At the r²SCAN+rVV10 level, a tetragonal PbTiO3(001) thin film (space group P4mm) with platinum (001) top and bottom electrodes shorted together (17 cation planes thick, ending in TiO2, fcc Pt strained to fit the film, abrupt single-domain model, with Al in place of all the outermost cations at its top interface, polarized toward the top interface, at the interface that the polarization points away from) (remark: not checked against measurements) shows a vertical distance between the outermost film cations and the electrode's surface plane of 2.32 Å, an electrode rumpling (first atomic layer) of 0.00 Å, a net charge of the nearer electrode half by Bader partitioning, normalised to interface area of 1.37 e/nm², a mean Bader charge on the outermost oxygen atoms of the film of -1.10 e and a maximum O–cation rumpling at the film's termination (positive for O outward) of 0.24 Å.